Simulation summary

Crystal  Symmetry  Method  Mixing enthalpy with respect to Cmc21 GaAlSe3 and Cmc21 GaAlTe3 [meV atom⁻¹]
GaAlTe2Se  Cmc21  DFT-LDA  8.061